According to VASP (PBEsol), dissolved hydrogen in molybdenum containing 10000 parts per million titanium at 150 °C has a migration barrier of 0.112 eV, a trap's binding energy of 0.204 eV and a log10 of the apparent D in m²/s of -9.573. According to r²SCAN+rVV10, the (10$\bar{1}$7) facet of magnesium platinum telluride (Mg$_{2}$PtTe) (space group R$\bar{3}$m) (alternate slab termination) (remark: perhaps lowered by a distortion) has a surface energy of 0.26 J/m2. According to DFT-PBEsol, SrPtAl$_{2}$ intermetallic (space group Cmcm) has a density of 6.44 g/cm³ and a states at Fermi level of 0.47 per eV per atom. At the hybrid DFT (HSE06) level, lithium protactinium oxide (LiPaO$_{3}$) (space group Cmcm) shows a theoretical band gap of 4.25 eV. At the DFT (r2SCAN) level, neptunium cobalt antimonide (Np$_{2}$CoSb$_{3}$) (space group P4mm) (remark: the magnetic order is undecided) shows a largest atomic moment of 3.75 μB, a magnetisation of 0.00 T, a size of the spin polarisation at Fermi level of 0.0 % and a lead of parallel spins over the best other order of -148 meV per magnetic atom. According to hybrid DFT (HSE06), cristobalite-type BAsO$_{4}$ (space group I$\bar{4}$) has a theoretical least direct gap of 7.28 eV. According to DFT (r2SCAN), lithium tungsten oxide (Li$_{2}$WO$_{4}$) (space group Fd$\bar{3}$m) has a formation energy of -2.40 eV/atom. In the lab, Li2WO4 (trigonal, R-3) shows a formation enthalpy of -1604 kJ/mol, or -2.375 eV/atom. According to RPBE, the (010) facet of Cu$_{5}$Ga intermetallic (space group Pmmn) (remark: relaxed again to a volume 8% larger than its try's) has an adsorption energy of H by RPBE of -0.10 eV, an adsorption energy of CH3 by RPBE of 0.88 eV and an adsorption energy of H less that of CH3 by RPBE of -0.98 eV.